Relaxed structures from a DFT study of interstitial H at the Σ5 (310)[001] symmetric tilt grain boundary in diamond-cubic Si

They can include metastable forms and reference structures, such as a clean host or a free molecule. Learned potentials proposed many of the starting structures, and made any amorphous part.

A periodic cell (HSi144, net moment 1 μB), relaxed in r2SCAN:
145
Lattice="5.4442 8.6081 0 -5.4442 8.6081 0 0 0 31.271" pbc="T T T"
Si -1.375 3.937 0.251
Si -1.374 12.547 0.252
Si -3.179 10.996 0.774
Si 2.264 10.995 0.776
Si -2.384 5.98 0.853
Si 3.06 5.981 0.852
Si -0.958 7.756 1.56
Si 4.486 7.759 1.559
Si 0.423 3.535 1.756
Si 0.424 12.144 1.756
Si -2.265 9.547 2.42
Si 3.177 9.547 2.423
Si 1.697 5.288 2.606
Si 1.7 13.895 2.607
Si -0.907 2.595 3.436
Si 0.374 7.032 3.378
Si -0.905 11.202 3.434
Si 0.378 15.642 3.372
Si -2.306 4.358 4.234
Si -3.657 8.731 4.178
Si 1.782 8.729 4.182
Si -2.305 12.965 4.228
Si -0.967 6.113 5.085
Si -0.964 14.722 5.072
Si 0.447 1.792 5.151
Si 0.445 10.403 5.155
Si -2.325 7.838 5.932
Si 3.12 7.829 5.928
Si 1.791 3.535 5.971
Si 1.79 12.144 5.978
Si 0.41 5.257 6.801
Si -0.943 9.529 6.838
Si 4.498 9.522 6.827
Si 0.407 13.875 6.792
Si -3.682 6.977 7.67
Si 1.771 6.964 7.672
Si -2.295 11.276 7.679
Si 3.159 11.269 7.677
Si -0.939 4.398 8.533
Si -0.944 13.021 8.52
Si -5.051 8.672 8.559
Si 0.421 8.669 8.553
Si -2.32 6.107 9.399
Si 3.114 6.103 9.425
Si -3.681 10.406 9.371
Si 1.791 10.402 9.38
Si 0.427 3.533 10.245
Si 0.444 12.143 10.197
Si -0.945 7.81 10.264
Si 4.469 7.824 10.285
Si -2.308 9.551 11.066
Si 3.134 9.585 11.133
Si 1.777 13.837 11.141
Si 1.774 5.22 11.185
Si -0.959 11.323 11.867
Si -0.93 2.723 11.976
Si 0.385 6.932 12.006
Si 0.365 15.511 11.988
Si -3.704 8.629 12.71
Si 1.706 8.694 12.781
Si -2.283 4.446 12.906
Si -2.277 12.976 12.92
Si 0.487 1.754 13.589
Si 0.333 10.414 13.567
Si -0.959 6.197 13.815
Si -0.971 14.747 13.797
Si 3.047 7.899 14.52
Si -2.397 7.961 14.516
Si 1.971 11.786 14.49
Si -3.176 11.551 14.593
H 3.152 10.765 14.872
Si -1.397 10.001 15.124
Si 4.48 9.592 15.226
Si 0.064 5.692 15.897
Si 0.034 14.365 15.913
Si -3.577 7.273 16.417
Si 1.859 7.253 16.426
Si 1.099 3.658 16.487
Si 1.007 12.32 16.523
Si -0.36 10.489 17.202
Si -0.255 1.85 17.261
Si -1.729 6.111 17.394
Si 3.703 6.139 17.422
Si -4.42 8.686 18.131
Si 0.956 8.708 18.066
Si 2.454 4.355 18.25
Si 2.452 12.956 18.234
Si -1.676 11.212 19.029
Si 3.767 11.202 19.006
Si -0.393 7.038 19.079
Si -0.379 15.65 19.1
Si 2.361 9.508 19.826
Si 1.008 5.275 19.874
Si -3.048 9.504 19.877
Si 1.019 13.878 19.878
Si -0.331 3.513 20.716
Si -0.323 12.125 20.726
Si -1.717 7.83 20.823
Si 3.701 7.84 20.806
Si 1.028 1.8 21.594
Si -3.08 6.094 21.626
Si 2.358 6.095 21.622
Si 1.034 10.405 21.586
Si -1.7 4.363 22.441
Si -1.702 12.976 22.44
Si -0.338 8.708 22.497
Si 5.088 8.714 22.488
Si 1.001 6.962 23.336
Si -3.059 11.274 23.331
Si 2.388 11.27 23.328
Si 0.992 15.574 23.325
Si -0.353 5.219 24.171
Si -1.702 9.567 24.212
Si 3.741 9.566 24.217
Si -0.355 13.829 24.17
Si -3.085 7.837 25.028
Si 2.365 7.835 25.036
Si 1.032 3.529 25.073
Si 1.03 12.136 25.067
Si -0.326 1.81 25.931
Si -1.742 6.095 25.852
Si 3.707 6.094 25.857
Si -0.328 10.418 25.928
Si 2.365 4.425 26.826
Si -4.431 8.66 26.774
Si 1.011 8.66 26.775
Si 2.364 13.032 26.822
Si -1.67 2.729 27.631
Si -0.389 6.897 27.57
Si -1.669 11.337 27.632
Si -0.385 15.505 27.572
Si -2.991 9.59 28.399
Si 2.452 9.591 28.399
Si 0.971 5.242 28.584
Si 0.973 13.849 28.584
Si 3.728 7.84 29.249
Si -1.717 7.839 29.251
Si -0.337 3.454 29.446
Si -0.336 12.061 29.447
Si -3.558 6.69 30.231
Si 1.886 6.691 30.229
Si -4.354 10.284 30.152
Si 1.09 10.284 30.153
Si 0.081 8.241 30.755
Si 0.081 16.851 30.754

A periodic cell (HSi144), relaxed in r2SCAN:
145
Lattice="5.4442 8.6081 0 -5.4442 8.6081 0 0 0 31.271" pbc="T T T"
Si -1.371 3.93 0.254
Si -1.37 12.54 0.254
Si -3.176 10.989 0.777
Si 2.268 10.988 0.778
Si -2.38 5.973 0.855
Si 3.064 5.975 0.855
Si -0.954 7.75 1.563
Si 4.49 7.753 1.561
Si 0.427 3.53 1.758
Si 0.428 12.138 1.759
Si -2.26 9.542 2.422
Si 3.182 9.541 2.426
Si 1.702 5.282 2.609
Si 1.703 13.89 2.61
Si -0.903 2.59 3.438
Si 0.378 7.027 3.38
Si -0.901 11.197 3.437
Si 0.382 15.637 3.375
Si -2.302 4.353 4.236
Si -3.654 8.727 4.18
Si 1.785 8.725 4.185
Si -2.301 12.961 4.231
Si -0.963 6.109 5.087
Si -0.961 14.719 5.075
Si 0.451 1.788 5.154
Si 0.449 10.399 5.158
Si -2.321 7.835 5.934
Si 3.122 7.826 5.932
Si 1.794 3.532 5.975
Si 1.793 12.142 5.981
Si 0.414 5.255 6.804
Si -0.941 9.527 6.841
Si 4.5 9.521 6.829
Si 0.411 13.873 6.796
Si -3.679 6.977 7.672
Si 1.773 6.963 7.676
Si -2.292 11.274 7.684
Si 3.162 11.268 7.68
Si -0.938 4.399 8.535
Si -0.942 13.02 8.524
Si -5.048 8.671 8.561
Si 0.421 8.668 8.558
Si -2.318 6.107 9.402
Si 3.116 6.102 9.429
Si -3.681 10.407 9.376
Si 1.792 10.402 9.382
Si 0.427 3.537 10.249
Si 0.445 12.142 10.201
Si -0.947 7.813 10.269
Si 4.473 7.823 10.287
Si -2.31 9.554 11.072
Si 3.136 9.585 11.134
Si 1.777 13.837 11.143
Si 1.775 5.222 11.192
Si -0.957 11.323 11.873
Si -0.931 2.722 11.977
Si 0.385 6.936 12.012
Si 0.368 15.512 11.991
Si -3.706 8.632 12.719
Si 1.712 8.697 12.784
Si -2.281 4.449 12.911
Si -2.274 12.978 12.927
Si 0.485 1.76 13.596
Si 0.336 10.418 13.575
Si -0.959 6.202 13.82
Si -0.967 14.749 13.801
Si 3.049 7.905 14.527
Si -2.394 7.968 14.523
Si 1.936 11.828 14.494
Si -3.177 11.556 14.599
H 3.168 10.792 14.903
Si -1.395 10.008 15.13
Si 4.413 9.664 15.214
Si 0.064 5.695 15.9
Si 0.031 14.375 15.917
Si -3.576 7.275 16.42
Si 1.852 7.26 16.43
Si 1.097 3.661 16.491
Si 1 12.329 16.538
Si -0.362 10.493 17.209
Si -0.258 1.853 17.264
Si -1.728 6.111 17.398
Si 3.697 6.149 17.425
Si -4.426 8.686 18.129
Si 0.952 8.713 18.071
Si 2.453 12.959 18.243
Si 2.453 4.36 18.253
Si -1.68 11.216 19.033
Si 3.765 11.202 19.012
Si -0.395 7.041 19.083
Si -0.379 15.649 19.104
Si 2.36 9.508 19.829
Si 1.006 5.278 19.876
Si -3.052 9.507 19.876
Si 1.017 13.88 19.883
Si -0.331 3.514 20.719
Si -0.324 12.125 20.729
Si -1.721 7.832 20.825
Si 3.701 7.839 20.809
Si 1.026 1.8 21.596
Si -3.081 6.094 21.629
Si 2.358 6.093 21.625
Si 1.032 10.404 21.588
Si -1.701 4.363 22.443
Si -1.703 12.974 22.443
Si -0.339 8.706 22.499
Si 5.087 8.712 22.49
Si 1.001 6.96 23.338
Si -3.059 11.271 23.332
Si 2.388 11.268 23.33
Si 0.991 15.572 23.328
Si -0.351 5.215 24.173
Si -1.702 9.563 24.215
Si 3.741 9.563 24.219
Si -0.354 13.826 24.173
Si -3.084 7.832 25.031
Si 2.366 7.83 25.038
Si 1.033 3.524 25.075
Si 1.031 12.132 25.07
Si -0.325 1.805 25.933
Si -1.74 6.09 25.854
Si 3.708 6.089 25.859
Si -0.326 10.413 25.931
Si 2.367 4.419 26.828
Si -4.43 8.654 26.777
Si 1.013 8.654 26.777
Si 2.366 13.026 26.824
Si -1.668 2.723 27.634
Si -0.386 6.89 27.572
Si -1.667 11.331 27.634
Si -0.383 15.498 27.575
Si -2.988 9.583 28.401
Si 2.454 9.584 28.402
Si 0.974 5.236 28.586
Si 0.976 13.842 28.586
Si -1.714 7.832 29.253
Si 3.731 7.832 29.252
Si -0.333 3.446 29.449
Si -0.332 12.054 29.45
Si -3.555 6.683 30.233
Si 1.889 6.684 30.232
Si -4.35 10.277 30.155
Si 1.094 10.276 30.156
Si 0.085 8.234 30.757
Si 0.084 16.843 30.756

A periodic cell (HSi144, net moment 1 μB), relaxed in r2SCAN:
145
Lattice="5.4442 8.6081 0 -5.4442 8.6081 0 0 0 31.271" pbc="T T T"
Si -0.772 3.401 0.355
Si -0.772 12.009 0.353
Si -2.577 10.459 0.878
Si 2.867 10.458 0.881
Si -1.78 5.444 0.956
Si -1.782 14.051 0.956
Si -0.354 7.222 1.661
Si -0.358 15.829 1.662
Si 1.025 2.999 1.859
Si 1.025 11.608 1.859
Si -1.663 9.01 2.524
Si 3.78 9.009 2.528
Si 2.3 4.751 2.711
Si 2.299 13.361 2.709
Si -0.305 2.059 3.538
Si 0.978 6.498 3.478
Si -0.304 10.667 3.538
Si 0.973 15.105 3.477
Si -1.706 3.823 4.333
Si -3.063 8.193 4.279
Si 2.387 8.192 4.29
Si -1.704 12.43 4.336
Si -0.367 5.58 5.179
Si -0.367 14.188 5.185
Si -4.395 9.867 5.254
Si 1.046 9.864 5.256
Si -1.735 7.294 6.03
Si 3.72 7.297 6.048
Si -3.054 11.609 6.08
Si 2.389 11.609 6.078
Si 1.01 4.732 6.896
Si -0.358 8.987 6.924
Si 5.106 8.994 6.936
Si 1.006 13.334 6.903
Si -3.08 6.432 7.781
Si 2.363 6.433 7.793
Si -1.691 10.735 7.783
Si 3.76 10.741 7.776
Si -0.337 3.882 8.625
Si 0.982 8.135 8.649
Si -0.347 12.48 8.632
Si -4.437 8.135 8.664
Si 2.351 9.869 9.442
Si -1.721 5.577 9.526
Si -3.058 9.865 9.488
Si -1.733 14.163 9.543
Si 1.036 2.992 10.311
Si 1.054 11.625 10.312
Si -0.368 7.295 10.393
Si -0.369 15.894 10.377
Si 3.67 9.012 11.164
Si -1.691 9.077 11.235
Si 2.38 4.649 11.311
Si 2.38 13.313 11.283
Si -0.437 2.183 11.925
Si -0.275 10.815 12.039
Si 0.969 6.358 12.096
Si 1.008 15.044 12.093
Si 2.304 8.096 12.851
Si -3.113 8.182 12.884
Si -1.686 3.863 13.039
Si -1.583 12.501 13.051
Si -4.642 9.801 13.593
Si 1.06 9.858 13.708
Si -0.362 5.641 13.914
Si -0.303 14.295 13.903
H -3.749 10.951 14.033
Si -1.774 7.444 14.646
Si 3.656 7.409 14.62
Si 2.863 11.028 14.7
Si -2.062 11.294 15.015
Si 4.623 9.457 15.241
Si -0.656 9.428 15.267
Si 0.706 5.138 15.983
Si 0.698 13.766 15.993
Si -2.929 6.7 16.533
Si 2.5 6.689 16.519
Si 1.735 3.105 16.615
Si 1.708 11.731 16.603
Si 0.303 1.316 17.285
Si 0.333 9.928 17.342
Si -1.081 5.549 17.503
Si -1.1 14.153 17.498
Si -3.847 8.142 18.177
Si 1.622 8.135 18.195
Si -2.362 3.802 18.352
Si -2.378 12.419 18.385
Si -1.036 2.052 19.109
Si -1.047 10.662 19.124
Si 0.24 6.49 19.191
Si 0.229 15.098 19.182
Si -2.46 8.97 19.935
Si 3.007 8.964 19.942
Si 1.631 4.733 20.008
Si 1.633 13.336 19.977
Si 0.29 2.969 20.829
Si 0.293 11.581 20.829
Si -1.124 7.295 20.901
Si 4.333 7.29 20.912
Si -2.469 5.554 21.725
Si 2.98 5.559 21.743
Si -3.796 9.862 21.691
Si 1.653 9.862 21.685
Si -1.091 3.823 22.542
Si -1.084 12.432 22.547
Si 0.262 8.171 22.583
Si 0.268 16.777 22.593
Si -3.835 6.423 23.433
Si 1.605 6.428 23.437
Si -2.443 10.731 23.432
Si 2.998 10.729 23.432
Si 0.257 4.68 24.272
Si -1.088 9.025 24.313
Si 4.354 9.025 24.316
Si 0.26 13.288 24.277
Si -2.47 7.297 25.133
Si 2.97 7.3 25.138
Si 1.642 2.988 25.171
Si 1.642 11.595 25.173
Si 0.283 1.271 26.031
Si -1.13 5.554 25.955
Si 0.283 9.878 26.031
Si -1.131 14.164 25.956
Si -3.822 8.121 26.876
Si 1.621 8.122 26.881
Si -2.472 12.494 26.926
Si 2.974 12.493 26.927
Si -1.061 2.19 27.733
Si 0.22 6.358 27.673
Si -1.062 10.798 27.732
Si 0.22 14.967 27.673
Si -2.385 9.053 28.502
Si 3.06 9.054 28.504
Si 1.579 4.702 28.686
Si 1.579 13.311 28.686
Si -1.111 7.3 29.352
Si 4.334 7.3 29.353
Si 0.269 11.524 29.549
Si 0.269 2.916 29.55
Si -2.953 6.153 30.332
Si 2.491 6.153 30.332
Si -3.749 9.746 30.256
Si 1.696 9.747 30.257
Si -4.758 7.703 30.858
Si 0.686 7.704 30.856

A periodic cell (HSi144, net moment 1 μB), relaxed in r2SCAN:
145
Lattice="5.4442 8.6081 0 -5.4442 8.6081 0 0 0 31.271" pbc="T T T"
Si -0.737 3.429 0.375
Si -0.736 12.037 0.378
Si -2.54 10.484 0.9
Si 2.903 10.485 0.901
Si -1.746 5.471 0.978
Si -1.746 14.08 0.977
Si -0.317 7.247 1.685
Si -0.317 15.855 1.686
Si 1.065 3.029 1.877
Si 1.065 11.636 1.881
Si -1.619 9.038 2.549
Si 3.824 9.039 2.548
Si 2.343 4.777 2.734
Si 2.344 13.385 2.736
Si 1.024 6.526 3.5
Si 1.025 15.134 3.5
Si -0.257 2.086 3.558
Si -0.257 10.693 3.563
Si -3.007 8.22 4.311
Si 2.437 8.22 4.309
Si -1.654 3.849 4.359
Si -1.654 12.459 4.357
Si -0.313 5.606 5.205
Si -0.312 14.214 5.205
Si -4.343 9.897 5.273
Si 1.102 9.894 5.28
Si -1.668 7.326 6.066
Si 3.776 7.326 6.062
Si -2.998 11.635 6.102
Si 2.448 11.633 6.108
Si 1.066 4.756 6.921
Si 1.069 13.366 6.92
Si -0.28 9.018 6.963
Si 5.163 9.022 6.954
Si -3.018 6.46 7.809
Si 2.424 6.46 7.804
Si -1.624 10.766 7.802
Si 3.82 10.763 7.812
Si -0.278 12.511 8.648
Si -0.275 3.9 8.654
Si -4.371 8.173 8.677
Si 1.073 8.166 8.693
Si -2.988 9.896 9.505
Si 2.454 9.893 9.518
Si -1.66 14.206 9.543
Si -1.66 5.593 9.553
Si 1.116 3.027 10.336
Si 1.111 11.64 10.329
Si -0.297 7.309 10.41
Si -0.306 15.937 10.385
Si -1.635 9.07 11.246
Si 2.458 4.701 11.303
Si 3.804 9.072 11.265
Si 2.446 13.309 11.308
Si -0.233 10.826 12.047
Si -0.241 2.232 12.054
Si 1.047 6.392 12.117
Si 1.039 15.026 12.079
Si -3.073 8.149 12.873
Si 2.375 8.128 12.902
Si -1.613 3.883 13.077
Si -1.589 12.485 13.06
Si -4.346 9.896 13.728
Si 1.104 9.899 13.731
Si -0.305 5.675 13.923
Si -0.278 14.288 13.888
Si -1.685 7.486 14.619
Si 3.73 7.423 14.672
Si 2.964 11.011 14.715
Si -2.518 11.063 14.723
Si -0.704 9.532 15.223
Si 4.752 9.462 15.228
Si 1.217 13.729 15.611
Si 0.704 5.184 16.005
Si -2.836 6.788 16.513
Si 2.45 6.776 16.536
Si 1.715 3.146 16.612
Si 1.788 11.705 16.606
H -0.424 13.651 16.556
Si 0.293 1.365 17.313
Si 0.264 10.011 17.327
Si -1.071 5.588 17.52
Si -1.317 14.218 17.677
Si -3.848 8.183 18.164
Si 1.557 8.216 18.196
Si -2.354 3.843 18.372
Si -2.485 12.407 18.461
Si -1.045 2.086 19.137
Si 0.221 6.538 19.214
Si -1.074 10.702 19.151
Si 0.241 15.125 19.168
Si 2.979 9.005 19.943
Si -2.479 8.995 19.953
Si 1.623 13.357 19.983
Si 1.562 4.76 20.064
Si 0.28 11.611 20.847
Si 0.25 2.989 20.882
Si -1.142 7.328 20.926
Si 4.321 7.32 20.895
Si -2.486 5.581 21.74
Si -3.807 9.891 21.714
Si 1.641 9.892 21.704
Si 2.974 5.588 21.751
Si -1.119 3.85 22.583
Si 0.254 8.2 22.603
Si -1.091 12.464 22.566
Si 0.251 16.801 22.596
Si -3.846 6.453 23.447
Si 1.605 6.459 23.452
Si -2.446 10.758 23.451
Si 2.98 10.752 23.461
Si 0.256 4.709 24.291
Si -1.089 9.056 24.336
Si 4.35 9.05 24.33
Si 0.257 13.315 24.297
Si -2.471 7.324 25.147
Si 1.644 3.017 25.19
Si 2.971 7.325 25.157
Si 1.637 11.622 25.202
Si 0.288 1.295 26.044
Si -1.124 5.586 25.976
Si -1.126 14.192 25.979
Si 0.284 9.903 26.058
Si -2.46 3.912 26.946
Si -3.814 8.149 26.895
Si 1.629 8.15 26.903
Si -2.463 12.519 26.946
Si 0.232 6.385 27.695
Si 0.234 14.993 27.693
Si -1.047 2.216 27.752
Si -1.052 10.826 27.759
Si -2.371 9.077 28.522
Si 3.077 9.079 28.523
Si 1.595 4.731 28.707
Si 1.597 13.34 28.707
Si -1.091 7.33 29.376
Si 4.355 7.33 29.375
Si 0.292 2.94 29.568
Si 0.292 11.55 29.571
Si -3.723 9.773 30.28
Si 1.722 9.775 30.279
Si -2.929 6.178 30.357
Si 2.516 6.179 30.355
Si -4.732 7.731 30.878
Si 0.712 7.732 30.877
